Within HISS, the (100) surface of Bi2CuO4 (I4/mmm) (5.9 Å film) is found to have an electronic DOS in a window of about ±0.2 eV centered on the Fermi energy of 0.059 states/eV per atom.
Within revTPSS, a V_O[0] center (2-fold site) in hexagonal potassium lithium sulfate (42-atom supercell, elemental reference states) (remark: doubtful: it includes the strain energy of another functional's geometry) is found to have a formation energy of 2.90 eV.
Within vdW-DF2, a Ti_Pd[0] center in tetragonal Ir2 Pd1 Ti3 (P4/mmm) (24-atom supercell, elemental reference states) (remark: doubtful: it includes the strain energy of another functional's geometry) is found to have a formation energy of 1.43 eV.
Within DFT (LDA), a 2D sheet of monoclinic tin sesquioxide (C2/m) (number of layers: 2) is found to have an IP of 4.96 eV.
Within hybrid DFT (HSE06), an As_Si center in monoclinic Au3 Ba1 Si1 (P21/m) (1 in every 6 substituted) is found to have an electronic DOS in a window of about ±0.4 eV centered on the Fermi energy of 0.315 states/eV per atom.
Within DFT (r2SCAN), tetragonal Mg5 O6 Zn1(110) (P-4m2) (11.9 Å thick) is found to have a surface energy γ of 1.12 J/m^2.
Within r2SCAN+D3(BJ), Si substituting for N in In6NP5 (P3m1) (1 in 4) is found to have a ΔE_sub of 0.07 eV.
Within MS1, tetragonal In1 La3 Mg2(110) (P4/mmm) (8.3 Å thick) (remark: doubtful: it includes the strain energy of another functional's geometry) is found to have a surface energy γ of 0.79 J/m^2.
Within mBEEF, tetragonal Al5 Cu4 Ni1(101) (P4/mmm) (11.6 Å thick) (remark: doubtful: it includes the strain energy of another functional's geometry) is found to have a surface energy γ of 1.56 J/m^2.
hexagonal Sr1 Zn2(11-20) (P63/mmc) (8.7 Å thick) was studied in DFT (r2SCAN), where its electronic DOS in a window of about ±0.2 eV centered on the Fermi energy equals 0.580 states/eV per atom.
Within r2SCAN+D3(BJ)-ATM, the (11-20) surface of KLiS (P63/mmc) (6.2 Å film) is found to have an IP of 4.38 eV.
Pd substituting for Rh in NbRh (P4/mmm) (6.25% Pd) was studied in DFT-PBEsol, where its electronic DOS in a window of about ±0.4 eV centered on the Fermi energy equals 0.825 states/eV per atom.
Within DFT (LDA), orthorhombic Cl4 Cu2 K1 Li1(001) (I222) (4.0 Å thick) is found to have a surface energy γ of 0.20 J/m^2.
Within MS-B86bl, tetragonal In1 Pt1 Rh2(100) (I4/mmm) (4.0 Å thick) (remark: doubtful: it includes the strain energy of another functional's geometry) is found to have a surface energy γ of 1.67 J/m^2.
Within HSE06+D3, a 2D sheet of monoclinic Br2 S2 Zr1 (C2/m) (number of layers: 1) is found to have an electron affinity (EA) of 4.28 eV.
The (010) surface of TaWMo2 (Imm2) (9.0 Å film) was studied in LDA (VWN), where its electronic DOS in a window of about ±0.2 eV centered on the Fermi energy equals 0.704 states/eV per atom.
tetragonal Al2 Ca1 Te4(100) (P4/nbm) (12.0 Å thick) was studied in hybrid DFT (HSE06), where its surface energy γ equals 0.14 J/m^2.
SrVZnF6 (P312) was studied in hybrid DFT (HSE06), where its volume per atom equals 14.7 Å³ per atom.
N substituting for O (next to 2 Ag) in Ba2AgO3 (Immm) (1 in 15) was studied in DFT-PBEsol, where its ΔE_sub equals 4.08 eV.
Within HISS+SOC, monoclinic Al1 As3 Ga2(010) (Cc) (10.4 Å thick) is found to have a calculated bandgap of 2.10 eV.
Within PET-OMAD-S (machine-learned potential), HfZrSi2 (P4/mmm) is found to have a volume per atom of 18.8 Å³ per atom.
Within DFT (r2SCAN), tetragonal Au1 Bi2 Ca1 (I4/mmm) is found to have a volume per atom of 26.9 Å³ per atom.
Within DFT (r2SCAN), a V_Ti[0] center in trigonal N2 Ti1 Zr1 (P-3m1) (32-atom supercell, elemental reference states) is found to have a formation energy of 4.50 eV.
cubic manganese aluminum(110) (Pm-3m) (14.4 Å thick) was studied in DFT-PBEsol, where its electronic DOS in a window of about ±0.2 eV centered on the Fermi energy equals 0.920 states/eV per atom, its degree of spin polarisation around E_F equals -62.23 % and its largest atomic spin magnetic moment equals 2.623 μB.